Q: What does HSE12s give for Zr2Hf2PtSe10 [P3m1]?
A: The calculated energy gap is 0.62 eV.

Q: What does r2SCAN meta-GGA give for Pd3Bi [I4/mmm, No. 139]?
A: The calculated energy gap is 0.00 eV.

Task: estimate the HSE06 hybrid DFT result for Al5Cd [Pmma].
Answer: calculated energy gap 0.00 eV

Task: estimate the WC result for Ga6N2P3As [P3m1].
Answer: calculated energy gap 0.00 eV